Calculated properties

| Formula | Symmetry | Method | d_max from Co to its first coordination shell [Å] |
|---|---|---|---|
| CoNiPAs | Pmm2 | r²SCAN | 2.580 |